Computed values

splitting of chemisorbed CH₃C(CH)CH₂ into adsorbed CH₃C(C)CH₂ and a hydrogen adatom on Al-terminated RuAl(100) by rev-vdW-DF2 → transition-state C–H bond length for the bond being broken 1.74 angstrom, imaginary frequency of the transition state (magnitude, rigid slab) 736 cm^-1, net QTAIM charge on the adsorbate in the transition state -2.70 e, ΔZPE‡ (forward) -0.16 eV
adsorbed H₂O on Al/Co-terminated CoAl(110) by rev-vdW-DF2 (remark: this method missed its lab check on binding energies) → adsorption Gibbs free energy ΔG_ads(T, p) at T = 200 °C and p = 10 Pa, harmonic approximation 0.61 eV, adsorption Gibbs free energy ΔG_ads(T, p) at T = 300 °C and p = 10 Pa, harmonic approximation 0.82 eV, adsorption Gibbs free energy ΔG_ads(T, p) at T = 400 °C and p = 10 Pa, harmonic approximation 1.02 eV
BuNH2 adsorbed on amorphous SiO2 with 4.1 OH per nm², intact molecule, surface coverage 0.69 nm^-2 by RPBE-D3//r2SCAN+rVV10 (remark: the same calculation in r2SCAN+rVV10 missed its lab check; one small patch, and a learned potential made the glass; the surface is metastable, as it has a lower form) → adsorption energy, negative when adsorption is favourable -1.26 eV
NH₃ on Pt(111) by optB88-vdW//rev-vdW-DF2 (remark: the same calculation in rev-vdW-DF2 missed its lab check on binding energies) → adsorption Gibbs free energy ΔG_ads(T, p) at T = 200 °C and p = 10 Pa, harmonic approximation -0.02 eV, adsorption Gibbs free energy ΔG_ads(T, p) at T = 300 °C and p = 10 Pa, harmonic approximation 0.20 eV, adsorption Gibbs free energy ΔG_ads(T, p) at T = 400 °C and p = 10 Pa, harmonic approximation 0.41 eV